formula; symmetry; case; functional; result
CdMgZnS3; Pm; -; PBEsol; "mean distance from Zn to its 4 nearest neighbours 2.353 Å; mean distance from Mg to its 4 nearest neighbours 2.452 Å"
SrIn2I4; C2/m; Te substituting for I (3-fold site), 1 in 20; r2SCAN+rVV10; "net spin moment of the cell 1 μB; largest spin moment on one atom 0.224 μB"
FeCo4Pd3Pt2; Pmmm; -; PBEsol; computed band gap 0.00 eV
infinite-layer SrCuO2; -; Ir replacing Sr, 1 out of 8; r2SCAN; substitution energy 7.68 eV